DFT results

crystal; case; functional; remark; net s spin on the atom (in its PAW sphere) [electrons]
a-InGaZnO4 cooled at a rate of 270 × 10¹² K/s; "H atom (neighbours Zn at 1.69 Å (which has 4 O), In at 1.94 Å (5 O); nearest O at 2.39 and 2.48 Å) at an O vacancy holding one H (charge 0; as H on metal; the missing O was bonded to 1 In, 1 Ga and 1 Zn; nearest metals Zn at 1.7 Å, In at 2.1 Å, Ga at 2.5 Å, Zn at 3.2 Å and Zn at 3.5 Å)"; r2SCAN meta-GGA; "a learned potential made the glass; this form is never the stable one in HSE06"; 0.003